Calculated properties

At the LAK on r2SCAN geometries level, an In atom (with a share of the trapped electrons; neighbours O at 2.15, 2.15, 2.28 and 2.35 Å; nearest metal In at 2.94 Å; 2.03 Å from the defect) at an O vacancy (charge 0; the missing O was bonded to 2 In and 2 Ga; nearest metals In at 2.0 Å, In at 2.0 Å, Ga at 2.1 Å, Ga at 2.5 Å and Ga at 3.1 Å) in amorphous In-Ga mixed oxide with a molar In-to-Ga ratio of 1:5 (remark: such values missed their lab check, which had only other elements; a learned potential made the glass) shows a ¹¹⁵In quadrupole coupling C_Q (eQV_zz/h) of 260 MHz and a quadrupolar asymmetry parameter ηQ of 0.75.
At the r2SCAN+rVV10 level, EtI adsorbed on W(110), with half a layer of O in threefold hollows (2×1) (coverage 0.88 per nm², intact) shows a net QTAIM charge of the adsorbate of 0.13 e and a ΔΦ of -1.06 eV.
At the r2SCAN level, Si at the Zn position (Si_Zn) in wurtzite ZnO shows a shortest Si–O separation, defect charge +2 of 1.66 Å and an off-center displacement of Si (charge state +2) of 0.02 Å.
At the HSE06 (relaxed in HSE06) + transition-state theory with r2SCAN prefactors level, a single H substituting for one O in amorphous In–Zn oxide of composition In:Zn = 1:1 (mean over sites) (remark: a learned potential made the glass; not checked against measurements; in r2SCAN it would probably ionise first at some sites) shows a log10(k/s⁻¹) for the lowest-barrier M–H → hydroxyl conversion at 100 °C, q = +1 of -2.5, a log10(k/s⁻¹) for the lowest-barrier M–H → hydroxyl conversion at 250 °C, q = +1 of 2.0 and a log10(k/s⁻¹) for the lowest-barrier M–H → hydroxyl conversion at 400 °C, q = +1 of 4.5.
According to r2SCAN+rVV10//rev-vdW-DF2, the reaction Ni(acac)2* + O* → Ni(CH3C(O)CHC(CH2)O)(acac)* + OH* on Ni(111) (acac: acetylacetonate) (remark: the same calculation in rev-vdW-DF2 missed its lab check; its magnetic state may differ from rev-vdW-DF2's; the barrier may be too low, as DFT didn't follow the whole path) has a transition-state energy relative to the separately adsorbed reactants of 0.44 eV.
According to r2SCAN+rVV10, MgCp2 adsorbed on bare NiAl(110) (coverage 1.08 per nm², intact) (remark: partly dissociated, with a bond stretched by over 18%) has an E_def,surf of 0.25 eV, a distortion energy of the adsorbate, E_dist,ads of 2.99 eV, a ΔE_int of the deformed adsorbate and slab of -4.08 eV and a non-local van der Waals contribution to the adsorption energy of -0.72 eV.
According to PBEsol, AlN in the flat-layer P6_3/mmc-type hexagonal structure (planarity imposed), with Ca on 8.33% and Ti on 8.33% of cation sites (stress-free, one quasi-random Al40Ca4Ti4N48 cell) (remark: not checked against measurements) has a ΔE relative to wurtzite of 139.0 meV per formula unit.
At the r2SCAN+rVV10 level, a 3-atom Cu cluster on Si(100)-(2×1):F with one F on each dimer atom (lowest form found, including any reaction with the surface) (remark: this method missed its lab check; an atom lies within the surface; includes the cost of raising sunken adatoms to the surface; it reacts with the surface, and a lower structure may well be missing) shows an Eb/n relative to isolated adatoms (positive = attractive) of 0.51 eV.